DFT results

Q: What does PBE0-D3(BJ)//ωB97X-D3(BJ) give for gaseous MoCl2(CO)3 (name: tricarbonyldichloromolybdenum) (remark: not checked against measurements; a ground state's spin is unsure)?
A: The vertical IE is 8.81 eV, the adiabatic IP is 8.35 eV, the VEA is 2.44 eV and the adiabatic electron affinity (EA_a) is 3.27 eV.

Q: What does CCSD(T)//ωB97X-D3(BJ) give for ion-pair production in the gas phase (e + AlCl₂(NH₂) → AlCl₂⁺ + NH₂⁻ + e) (remark: not checked against measurements)?
A: The 0 K thermochemical limit for the reaction is 11.71 eV.

Q: What does scalar-relativistic LDA give for an isolated system of one neutral magnesium atom and one neutral krypton atom (spin treatment: unrestricted, state: lowest found) (remark: unlike r2SCAN's)?
A: The net number of unpaired spins at a separation of 0.7 Å is 0.00.

Q: What does DFT (r2SCAN) give for wurtzite Al₀.₇₅Sc₀.₂₅N:Ti with 12.5% cation-site substitution and 4.17% of cation sites vacant for charge compensation (fully relaxed, single Al₂₈Sc₁₂Ti₆N₄₈ SQS, single domain) (remark: not checked against measurements; functionals disagree widely)?
A: The 33 component of the piezoelectric stress tensor e is 3.71 C/m2.

Task: estimate the DFT (r2SCAN) result for zb-AlN:Zn,Hf with Zn on 25% and Hf on 25% of cation sites (relaxed lattice parameters and positions (zero stress), one Al₂₄Zn₁₂Hf₁₂N₄₈ SQS, no configurational averaging) (remark: not checked against measurements).
Answer: E − Ewz 51.3 meV per formula unit

Q: What does harmonic transition-state theory on rev-vdW-DF2 give for the dissociation of adsorbed CH₃N into adsorbed CH₂N and H on the Al/Ir-terminated IrAl(110) surface (remark: this method missed its lab check on barriers)?
A: The log₁₀ of the forward rate constant kf (s⁻¹) at 200 °C is 5.2, the log₁₀ of the forward rate constant kf (s⁻¹) at 300 °C is 6.6, the log₁₀ of the forward rate constant kf (s⁻¹) at 400 °C is 7.5 and the log10 of the reverse rate constant in s⁻¹ at 300 °C, per site at unit coverages is 3.0.

Q: What does r2SCAN-D4/SMD//B3LYP-D4 with no outer waters give for the displacement of H₂O from [Ru(H₂O)₆]³⁺ by C₃H₄N₂ to form [Ru(C₃H₄N₂)(H₂O)₅]³⁺ in aqueous solution (ligand, in any protonation state: imidazole) (remark: the same calculation in ωB97M-V/SMD missed its lab check; the method's mean absolute error on like measurements is 8.8 log units)?
A: The log10 of the complex formation constant at 25 °C is 12.7.

Q: What does r2SCAN+rVV10 give for AlN (wurtzite), Mg content 12.5% and Ge content 12.5% of cation sites (relaxed lattice parameters and positions (zero stress), one Al₃₆Mg₆Ge₆N₄₈ SQS, no configurational averaging)?
A: The longitudinal acoustic velocity along c (open circuit) is 10.19 km/s.

Task: estimate the DFT (r2SCAN) result for As-doped Si₃Ge (P-4m2, 3.12% of Ge sites substituted, 3.8×10²⁰ cm⁻³) (ordered alloy phase, periodic dopants in the neutral charge state, undoped r2SCAN lattice vectors, spin-orbit effects omitted) (remark: not checked against measurements).
Answer: energy of the conduction valley at 0.33 of the way from Γ to Z relative to the band edge (undoped host) 0.189 eV and change on doping in the energy of the conduction valley at 0.33 of the way from Γ to Z relative to the band edge 0.048 eV

Task: estimate the PBE0-D3(BJ)//ωB97X-D3(BJ) result for the electron-induced loss of a singly charged oxygen cation from gas-phase ReO₂ leaving neutral ReO and 2 free electrons (remark: not checked against measurements; a ground state's spin is unsure; lacks the spin-orbit correction).
Answer: 0 K thermochemical limit for the reaction 20.69 eV

Task: estimate the r2SCAN+rVV10 result for the reaction MoF6 → MoF6* (between the inhibitors) at a full inhibitor layer of ethanol (bound by EtOH → C2H5O* + ½ H2; 6.7 per nm²) on clean TiN(100) surface (1.78 nm² periodic slab model) (remark: not checked against measurements; its electronic state is in doubt; the adsorbed precursor is ionized, so this holds only at about one per cell; the top may be a constrained point on the way into the layer).
Answer: transition-state energy relative to the adsorbed state 0.89 eV

Task: estimate the PBE0-D3(BJ) result for the gas-phase reaction SiH3(CF3) → SiH2 + CHF3.
Answer: molar enthalpy of reaction, Δ_rH_m, at 298 K 209.3 kJ mol⁻¹ and ΔS_rxn at 298 K and 1 bar 154 J/(mol K)

Task: estimate the harmonic transition-state theory on RPBE//rev-vdW-DF2 result for CCCC* → 2 C2* on Al/Co-terminated CoAl(110) (remark: the program warned about an electronic state).
Answer: log10 of the reverse rate constant in s⁻¹ at 300 °C, per site at unit coverages 2.6

Task: estimate the hybrid DFT (HSE06) result for S interstitial migration in α-quartz SiO₂ (path: the lowest for long-range travel along one line, charge -2) (remark: a rival form or path lies close; not checked against measurements).
Answer: lowest principal value of the elastic dipole difference, saddle point minus orientation-averaged ground state (positive = expansive) -2.2 eV, intermediate principal value of the saddle-point elastic dipole tensor relative to the orientation-averaged ground state (positive = expansive) 2.5 eV and highest principal value of the activation elastic dipole tensor (saddle point minus orientation-averaged ground state, positive for expansion) 4.3 eV

Task: estimate the rev-vdW-DF2 result for Pt(CH₃)₂(CO)₂_ads + H_ads → Pt(CH₃)(CO)₂_ads + CH₄_ads over PtSi(011) with Si termination (cell axes b < a < c) (remark: this method missed its lab check).
Answer: Ea relative to separately adsorbed reactants 1.11 eV

Task: estimate the CCSD(T)//PBE0-D3(BJ) result for the gas-phase reaction Ru(EtCp)(dmpd) + HF → Ru(EtCp)F + Hdmpd (dmpd: 2,4-dimethylpentadienyl) (remark: not checked against measurements).
Answer: molar enthalpy of reaction, Δ_rH_m, at 298 K 187.0 kJ mol⁻¹

Task: estimate the LAK on r2SCAN geometries result for a Zn atom (bonded to 4 O; 2.40 Å from the defect) at interstitial H (charge -1; as a hydroxyl; nearest metals Zn at 2.4 Å, Ga at 2.4 Å, Ga at 2.5 Å, In at 2.7 Å and Zn at 2.7 Å) in amorphous InGaZnO4 (cooled at 270 K/ps) (remark: such values missed their lab check; a learned potential made the glass; the structure isn't a minimum in HSE06; it may ionize in a larger cell; metals trap two of the electrons, and in HSE06 such forms are almost never as stable as charge +1).
Answer: ⁶⁷Zn quadrupole coupling C_Q (eQV_zz/h) -15.0 MHz

Task: estimate the DFT (LDA) result for iron-doped Hf₀.₅Zr₀.₅O₂, monoclinic P21/c polymorph, 6.25% cation-site substitution, 1.56% of O sites vacant as compensation (relaxed lattice parameters and positions (zero stress), one Hf₁₅Zr₁₅Fe₂O₆₃ SQS, no configurational averaging).
Answer: one third of the trace of the static dielectric tensor at fixed strain 19.1, ε_min^S (static, smallest principal value) 16.0, median principal value of the static relative permittivity tensor, constant strain 19.8 and highest principal component of the static clamped-strain permittivity 21.4

Task: estimate the rev-vdW-DF2 result for the band of the twist of SiH2 bonded to Ge and Si (one mode per cell) at the reacting site before the step SiH2* → SiH* + H* (bridging neighbouring atoms of two dimers in one row (Si and Ge)) on 2×1 Si(001) surface (clean except at the reaction site) (slab model with a cell area of 2.4 nm²) (remark: not checked against measurements).
Answer: infrared intensity I⊥ (per cell, field perpendicular to the surface plane) 0.0 km/mol

Q: What does HSE06 (partly with r2SCAN force constants) + T-matrix and Boltzmann transport give for an Al_{Ge} center in rutile GeO₂ (No. 136) (charge state -1, free-carrier scattering neglected, defect concentration 1 × 10²⁰ cm⁻³, directionally averaged) (remark: the same calculation in r2SCAN missed its lab check on dopants that give free carriers; the defect's scattering is probably a little low)?
A: The lattice thermal conductivity κL at 200 K is 83.8 W/(m K), the lattice thermal conductivity κL at 400 K is 34.5 W/(m K) and the lattice thermal conductivity κL at 600 K is 21.9 W/(m K).

Q: What does ωB97M-V//ωB97X-D3(BJ) give for SiHClBr⁺ → SiHCl⁺ + Br (gas phase) (remark: not checked against measurements)?
A: The reaction energy for dissociation at 0 K is 3.99 eV.

Task: estimate the a mean-field microkinetic model on optB88-vdW//rev-vdW-DF2 (worse than guessing on published processes) result for thermal ALD of NiSi on Ni/Si-terminated NiSi(111) from Ni(iPr-amd)2, then SiH3Cl (doses: 10 Pa for 2 s then 100 Pa for 10 s, with 5 s purges, iPr-amd: N,N'-diisopropylacetamidinate) (remark: this model missed its lab check; growth from the precursor alone may be false; the precursor already loosens a ligand as it lands; the model has no sink for the precursor's carbon, so any that stays limits growth; some by-products' volatility is assumed; no growth of NiSi, with solid C favoured; that may be false, as this functional puts deposition too far uphill; not yet steady).
Answer: net growth per cycle of nickel at a deposition temperature of 200 °C 0.00 atoms/nm² and net growth per cycle of silicon at a deposition temperature of 200 °C 0.00 atoms/nm²

Q: What does r2SCAN on r2SCAN+rVV10 geometries give for the reaction Si-OH + NH3 → Si-NH2 + H2O of one molecule with one Si-OH bond in amorphous SiO₂ with one OH group per six Si atoms (Si₃₆O₇₅H₆ model) (for a representative 1.61 Å bond between the Si under attack (bound to 4 O) and the leaving-group O (bound to 1 H and 1 Si, bond angle 125°)) (remark: not checked against measurements; the glass is a bond-switching model)?
A: The initial-state energy (molecule next to the bond) referenced to the free gas and the bare glass is 0.08 eV.

Q: What does r2SCAN-D4//ωB97X-D3(BJ) give for electron-impact cracking of Co(CO)₂(NO)(N₂) gas to Co(CO)₂(N₂)⁺ + NO + 2e⁻ (remark: not checked against measurements)?
A: The 0 K thermochemical limit for the reaction is 9.92 eV.

Q: What does LC-ωPBE-D3(BJ)/SMD//B3LYP-D4 give for aqueous silicon–hydrogen bond oxidation in the Si(GeH₃)(OH)₂–H cluster model of SiGe with H₂O₂ as the oxidant (3 extra explicit H2O, [etchant] = 1 M, multistep oxidation pathway) (remark: this method missed its lab check; in ωB97M-V/SMD it lies below a neighboring minimum, so is no barrier from that side)?
A: The ΔG at 25 °C from the separated reactants to the first transition state (Si–O bond formation with hydrogen transfer) is 71.8 kJ mol⁻¹.

Task: estimate the RPBE//r2SCAN+rVV10 result for the reaction MeSO3H → O3SMe* + H* (by O-H scission; MeSO3H = methanesulfonic acid) on bare copper(111) (0.88 nm² periodic slab model) (remark: not checked against measurements).
Answer: reaction energy to the adsorbed products relative to the separated reactants (annealed surface) 0.00 eV

Q: What does B2GP-PLYP-D3(BJ)//ωB97X-D3(BJ) give for gaseous C5Me5 (name: pentamethylcyclopentadienyl radical) (remark: not checked against measurements)?
A: The vertical IE is 6.92 eV, the VEA is 1.10 eV and the first VDE of the corresponding monoanion is 1.51 eV.

Q: What does r2SCAN+rVV10 give for a freestanding anatase (I41/amd) TiO₂ (101) slab with 4 cation layers (2×1 supercell, 2 × (NH substituted for O) per 39 Å² cell on each surface) (remark: the same calculation in HSE06 missed its lab check; sensitive to the arrangement of H; the k-mesh can miss a band edge)?
A: The average bulk-referenced IP of the two surfaces is 6.45 eV.

Q: What does optB88-vdW//rev-vdW-DF2 give for scission of surface-bound Al(CH₃)₃Br into surface-bound Al(CH₃)₂Br and CH₃ on W(110) (remark: the same calculation in rev-vdW-DF2 missed its lab check; a bond is so stretched that an adsorbate may be little more than its pieces; a reactant or product has no intact minimum)?
A: The activation barrier relative to the adsorbed reactant is 0.04 eV.

Task: estimate the DD-PBE0 on r2SCAN geometries result for interstitial Mo in amorphous Nb₂O₅ (charge state +6, EF at midgap, averaged over the lowest-energy site of each cell) (remark: not checked against measurements; a learned potential made the glass).
Answer: E_sol vs. isolated Mo atom -11.27 eV

Task: estimate the DFT (r2SCAN) result for substoichiometric antipolar Pbca HfO₂ missing 3.12% of its oxygen atoms, with the vacancies uncompensated (clamping: polar-phase (111) plane at -2% biaxial strain, orientation: lowest in energy for this phase, cell: Hf₃₂O₆₂) (remark: not checked against measurements).
Answer: shortest cell edge in the pseudocubic setting 4.971 angstrom, intermediate axis length of the pseudocubic unit cell 5.006 angstrom and longest edge of the pseudocubic cell 5.194 angstrom

Task: estimate the ωB97X-D3(BJ) result for gaseous InH2Ph (name: dihydrido(phenyl)indium).
Answer: zero-point vibrational energy 2.802 eV